Hf3MoC4 (Pmmm) by PET-OMat-S (machine-learned potential) -> polycrystalline shear modulus in the Voigt-Reuss-Hill approximation 179.7 GPa, Hill-averaged Young's modulus 436.7 GPa, Hill-averaged Poisson ratio 0.215, polycrystalline P-wave velocity 6.463 km s⁻¹, polycrystalline transverse sound velocity 3.894 km s⁻¹, θD from the mean sound velocity 561.6 K
LiAlSiO4 (I-4, no. 82) by PET-MAD-S 1.6 (machine-learned potential) -> polycrystalline shear modulus in the Voigt-Reuss-Hill approximation 43.73 GPa, Hill-averaged Young's modulus 107.2 GPa, C11 108.1 GPa, C12 23.97 GPa, C13 54.89 GPa, C33 111.6 GPa
LiSbS (P21/m) by rVV10 -> polycrystalline shear modulus in the Voigt-Reuss-Hill approximation 18.73 GPa, Hill-averaged Young's modulus 46.51 GPa, Hill-averaged Poisson ratio 0.241, polycrystalline P-wave velocity 3.842 km s⁻¹, polycrystalline transverse sound velocity 2.243 km s⁻¹, θD from the mean sound velocity 257.1 K
intermetallic ScPtCuIn (F-43m, no. 216) by MACE-MPA-0 (machine-learned potential) -> polycrystalline shear modulus in the Voigt-Reuss-Hill approximation 34.31 GPa, Hill-averaged Young's modulus 93.06 GPa, C11 124.3 GPa, C12 99.38 GPa, C44 65.65 GPa, Hill-averaged Poisson ratio 0.356
tantalum titanium carbide (TaTi3C2) (Pm, no. 6) by PET-OMat-S (machine-learned potential) -> polycrystalline shear modulus in the Voigt-Reuss-Hill approximation 50.26 GPa, Hill-averaged Young's modulus 136.1 GPa, Hill-averaged Poisson ratio 0.353, polycrystalline P-wave velocity 5.562 km s⁻¹, polycrystalline transverse sound velocity 2.648 km s⁻¹, θD from the mean sound velocity 372.8 K
intermetallic YZn2 (Imma, no. 74) by SevenNet-0 (machine-learned potential) -> polycrystalline shear modulus in the Voigt-Reuss-Hill approximation 13.08 GPa, Hill-averaged Young's modulus 36.68 GPa, highest Gamma-point phonon wavenumber of the calculated cell 162.8 cm^-1, Hill-averaged Poisson ratio 0.402, polycrystalline P-wave velocity 3.643 km s⁻¹, polycrystalline transverse sound velocity 1.475 km s⁻¹
AgZnPO4 (silver zinc phosphate) (I-4, no. 82) by DFT (PBEsol) -> polycrystalline shear modulus in the Voigt-Reuss-Hill approximation 19.31 GPa, Hill-averaged Young's modulus 52.05 GPa, C11 95.59 GPa, C12 69.83 GPa, C13 44.15 GPa
CdMg5S5Se (P3m1) by PET-OMAD-S (machine-learned potential) -> polycrystalline shear modulus in the Voigt-Reuss-Hill approximation 15.51 GPa, Hill-averaged Young's modulus 42.52 GPa, C11 77.81 GPa, C12 47.33 GPa, C13 39.45 GPa, C33 84.11 GPa
intermetallic Ti3ZnAlIn (I4/mmm, no. 139) by SevenNet-l3i5 (machine-learned potential) -> polycrystalline shear modulus in the Voigt-Reuss-Hill approximation 34.43 GPa, Hill-averaged Young's modulus 93.93 GPa, highest Gamma-point phonon wavenumber of the calculated cell 256.6 cm^-1, enthalpy of mixing ΔH_mix from the P4/mmm end members Ti3ZnAl2 and Ti3ZnIn2 7.614 meV/atom, Hill-averaged Poisson ratio 0.364, polycrystalline P-wave velocity 5.305 km s⁻¹
intermetallic LiLaPtSn (F-43m, no. 216) by PET-OMAD-S (machine-learned potential) -> polycrystalline shear modulus in the Voigt-Reuss-Hill approximation 21.86 GPa, Hill-averaged Young's modulus 60.43 GPa, C11 116.5 GPa, C12 70.06 GPa, C44 20.99 GPa, Hill-averaged Poisson ratio 0.382
Y10ZnIn (I4/mmm) by SevenNet-0 (machine-learned potential) -> polycrystalline shear modulus in the Voigt-Reuss-Hill approximation 5.54 GPa, Hill-averaged Young's modulus 15.96 GPa, highest Gamma-point phonon wavenumber of the calculated cell 118.7 cm^-1, enthalpy of mixing ΔH_mix from the P4/mmm end members Y5Zn and Y5In 3.733 meV/atom, Hill-averaged Poisson ratio 0.440, polycrystalline P-wave velocity 3.250 km s⁻¹
intermetallic Ti3Mo2 (I4/mmm, no. 139) by PET-OMAD-S (machine-learned potential) -> polycrystalline shear modulus in the Voigt-Reuss-Hill approximation 8.86 GPa, Hill-averaged Young's modulus 26.03 GPa, C11 191.2 GPa, C12 114.9 GPa, C13 116.6 GPa, C33 166.1 GPa